HfTiMo2Si4 in Pm, #6
functional: PET-OMat-S (machine-learned potential)
E_f: -0.53 eV/atom

Nb2Se3 in P21/m, #11, -1.5% (001) biaxial strain
functional: GFN1-xTB (tight binding)
density of states within about 0.2 eV of the Fermi energy: 0.890 states/eV per atom
strain energy: 1.643 meV atom⁻¹
avg. in-plane stress (+ = tension): -1.356 GPa

Al2AsN in Cm, -1% biaxial strain in the (010) plane
functional: SevenNet-l3i5 (machine-learned potential)
mean atomic volume: 15.7 Å³ per atom

LaScAl2O6 in Imm2, #44, +4.5% biaxial strain in (010), no Poisson relaxation
functional: PBEsol
strain energy: 54.14 meV atom⁻¹
avg. in-plane stress (+ = tension): 17.21 GPa

RuCoNi2Si8 in Cm, #8
functional: PBE
density of states within about 0.4 eV of the Fermi energy: 0.290 states/eV per atom

Co2NiSi6 in P-3m1, #164, -0.5% (0001) biaxial strain
functional: PBEsol
mean atomic volume: 12.5 Å³ per atom

CdFeNb2O7 in Ima2, #46
functional: PBE+U
mean atomic volume: 13.3 Å³ per atom

Pb6SeTe5 in P-3m1, #164, ε_[11-20] = -2%, uniaxial
functional: GFN1-xTB (tight binding)
mean atomic volume: 29.3 Å³ per atom

Hf4ZrS10, sheet, +1% uniaxial strain in its plane, at right angles to a shortest lattice vector
functional: PBE
electron affinity χ: 5.22 eV

cubic perovskite CsCdF3 in Pm-3m, -2.4% biaxial strain in the (001) plane, other dimensions held
functional: PBE
strain energy: 11.25 meV atom⁻¹
avg. in-plane stress (+ = tension): -3.616 GPa

ZrTaWC3 in P-3m1, #164, P-3m1 ordered phase, 33% dissimilar pairs
functional: LDA
density of states within about 0.4 eV of the Fermi energy: 0.321 states/eV per atom

GaTe, atomically thin sheet, uniaxial ΔL/L0 = +1% along the in-plane direction orthogonal to a shortest lattice vector
functional: PBEsol
ionization potential (IP): 5.34 eV